Computed values

r²SCAN predicts that a (100) film of CoPt2Ni (about 9 Å thick ({110} on the underlying tetragonal axes), with Sn for the outermost Pt) has an electronic DOS in a window of about ±0.2 eV centered on the Fermi energy of 0.687 states/eV per atom, a spin polarization near the Fermi level of -42.92 % and a largest local magnetic moment (spin contribution) of 2.194 μB.
GGA-PBEsol predicts that a neutral Cr antisite on the Mn site in Cr₃MnGa₂ (P4mm, tetragonal) (supercell of 24 atoms) has an electronic DOS in a window of about ±0.4 eV centered on the Fermi energy of 0.784 states/eV per atom.
PET-OMat-S (machine-learned potential) gives CaMnOS (100) (Cmc2₁, orthorhombic) (3.7 Å thick film) (remark: not the ground state; doubtful: the cells may differ in a second way, such as a distortion that only some of them made, so their differences needn't come from the stated change) a specific surface energy of 0.67 J/m2.
GGA-PBEsol gives In₆GaSn₂ (100) (C2/m, monoclinic) (6.2 Å thick film) an average nearest-neighbour interatomic distance of 3.053 Å, a vertical distance between the film's topmost and bottommost nuclei of 4.703 Å and a closest atom–atom distance of 2.969 Å.